ScRuGe [P-62m] by DFT (r2SCAN) -> V/N 16.1 Å³ per atom
B2 Cr1 O6 Sc1 [R-3, No. 148] by DFT (r2SCAN) (remark: the magnetic order is undecided) -> net spin moment 0.30 μB/atom
PbGa3O6 [R-3] by DFT (r2SCAN) -> net spin moment 0.00 μB/atom
double perovskite Ca2InOsO6 by Boltzmann equation in the hybrid HSE06 (remark: without scattering by spins) -> lattice thermal conductivity anisotropy ratio κ_max/κ_min at 300 K (BTE, HSE06) 1.16, κ_L along the lowest-κ direction at 300 K (HSE06, BTE) 5.18 W/m-K, directionally averaged HSE06 κ_L at 300 K 5.47 W/m-K
Ba2 Co1 Cu2 O2 S2 [I4/mmm, No. 139] by DFT (r2SCAN) -> net spin moment 0.00 μB/atom
Ti5ON4 [Immm] by DFT-PBEsol -> ρ(300 K) 24.5 uOhm cm
ordered CdTe0.5S0.5 [P-4m2, No. 115] by r²SCAN+rVV10 -> crystal density 5.40 g/cm3, decomposition energy (negative if stable) 39 meV atom⁻¹, E_coh 2.67 eV per atom
Ba3Lu4O9 [R3] by hybrid DFT (HSE06) -> electronic contribution to the dielectric constant 3.76, lowest optical phonon frequency at Γ 32 1/cm, highest optical phonon frequency for q → 0 including the nonanalytic term 678 1/cm, average frequency of the IR-active modes 48 1/cm
Co1 Cu2 O5 Si1 [C2/m, No. 12] by r²SCAN+U -> lowest optical phonon frequency at Γ 83 1/cm
Cd2 Ge1 S4 [I-42m, No. 121] by r²SCAN+rVV10 -> net spin moment 0.00 μB/atom
Cd4 O1 S3 [P-43m, No. 215] by DFT (r2SCAN) -> net spin moment 0.00 μB/atom
double perovskite Sr2ScTaO6 [P2_1/c, No. 14] by a fit to the RPA's screening (on r²SCAN's bands) -> inverse range of the dielectric screening 1.42 Å⁻¹
Cu1 Ga4 Pt1 [P4/mmm, No. 123] by DFT-PBEsol -> E_form -0.35 eV per atom
N4 Ti1 V3 [Pm-3m, No. 221] by DFT (r2SCAN) -> Fermi velocity (RMS average) 2.00 10⁵ m/s, plasma frequency ω_p along a 2.42 eV, plasma energy along the b direction 2.42 eV, plasma frequency ω_p along c 2.42 eV
O4 V1 Y1 [I4_1/amd, No. 141], element: O by r²SCAN, harmonic -> single-axis r.m.s. atomic displacement √⟨u²⟩ of O at T = 298 K (r2SCAN meta-GGA) 0.096 Å
As3 Be2 P1 Sn2 [C2, No. 5] by DD-RSH-CAM with spin-orbit coupling -> offset of the lowest direct gap above the band gap calculated with DD-RSH-CAM 0.15 eV
chalcopyrite LiInTe2, temperature: 300 by Boltzmann equation in the hybrid HSE06 -> average lattice thermal conductivity at 300 K from the Boltzmann transport equation (HSE06) 5.68 W/m-K, κ_L along the lowest-κ direction at 300 K (HSE06, BTE) 4.97 W/m-K, lattice thermal conductivity anisotropy ratio κ_max/κ_min at 300 K (BTE, HSE06) 1.43, average phonon linewidth-to-frequency ratio at 300 K from the Boltzmann transport equation with HSE06 1.23 %, HSE06 BTE fraction of phonon thermal conductivity arising from intermode tunneling at 300 K 1.23 %
NaSb3O4Cl2 [Amm2] by derived from AMSET without the carriers' screening of phonons (r²SCAN's bands fitted to HSE06's, with spin-orbit coupling), and from the phonons' Boltzmann equation (r²SCAN+rVV10) -> maximum n-type thermoelectric figure of merit at 600 K (κ_L scaled from 300 K) 0.094
Al3 Ni4 Ta1 [R-3m, No. 166] by r²SCAN, from the Fermi surface -> mean free-carrier plasma frequency ω_pl 3.60 eV
Cu1 In3 P2 S2 [P-4m2, No. 115] by Boltzmann equation in r²SCAN -> r2SCAN BTE coherent share of κ_lat at 300 K 1.21 %, κ_L anisotropy (max/min) at 300 K from the r²SCAN phonon BTE 1.28, minimum over directions of the lattice thermal conductivity κ_l at 300 K from r2SCAN Boltzmann transport 6.40 W/m-K, mean fractional phonon linewidth at T = 300 K from r²SCAN Boltzmann transport calculations 1.68 %, directionally averaged lattice thermal conductivity κ_L at 300 K from the r2SCAN phonon BTE 7.60 W/m-K
Cl3 La4 Pb2 [P-3m1, No. 164] by linear response in PBEsol -> electron-phonon coupling constant λ 0.41
chalcopyrite CdGeP2 [I-42d, No. 122] by perturbation theory (r²SCAN) -> high-frequency dielectric constant used as input to AMSET 10.7
Mo1 Se2 [R3m, No. 160] by strained cells' stresses (r²SCAN+rVV10) -> longitudinal modulus C_L as entered in AMSET 95 GPa
Ir1 La1 Sn1 (10-10) [P-62m, No. 189] by DFT (r2SCAN) -> workfunction 2.75 eV